Calculated properties

Compound & Space group & System & Method & Remark & Formation energy [eV] \\
\hline
rhombohedral Mg2Ni3As & R-3m & neutral As-on-Ni antisite defect (AsNi), pure-element reservoirs, 24-atom supercell & revTPSS & doubtful: it includes the strain energy of another functional's geometry & 0.97 \\
Pd2Te3Se & P21 & neutral Pd vacancy (next to 2 Se and 4 Te), 24-atom cell, from the pure elements & rVV10 & doubtful & 0.91 \\
cubic Ti2NbSn & Fm-3m & neutral Nb monovacancy (VNb), pure-element reservoirs, 32-atom supercell & PBEsol & - & 0.95 \\
cubic CdO & Pm-3n & neutral Cd monovacancy (VCd), 24-atom supercell, Cd-rich conditions & LDA & doubtful: it includes the strain energy of another functional's geometry & 4.84 \\